bare TiN(100) versus amorphous SiO2 with 4.1 OH per nm², initial uptake of tricarbonyl(1,3-cyclohexadiene)ruthenium with no inhibitor, P_prec = 10 Pa | transition-state theory on optB88-vdW//r2SCAN+rVV10 (no better than guessing on published processes) (remark: r2SCAN+rVV10 missed its lab check on sticking probabilities; first steps on ideal surfaces, not a film's selectivity; one patch of a glass that a learned potential made; the limits are for a further step that takes 1 s or no time; the slab has a lower form; this approach missed its lab check on selectivity; uptake on SiO2 may be too low; uptake on TiN(100) may be too high) | lower-bound log₁₀ uptake-rate ratio, TiN(100)/SiO2, at 150 °C -1.4 | lower-bound log₁₀ uptake-rate ratio, TiN(100)/SiO2, at 250 °C -1.1 | lower-bound log₁₀ uptake-rate ratio, TiN(100)/SiO2, at 350 °C -1.0 | upper estimate of the log10 relative uptake rate, TiN (100) versus SiO2, at 150 °C 10.0 | upper estimate of the log10 relative uptake rate, TiN (100) versus SiO2, at 250 °C 10.5 | upper estimate of the log10 relative uptake rate, TiN (100) versus SiO2, at 350 °C 8.7
CHCC(O)CHC* → CCHCO* + CHC* on Ir(211) | rev-vdW-DF2 (remark: this method missed its lab check) | energy barrier for the surface reaction from the adsorbed initial state 1.01 eV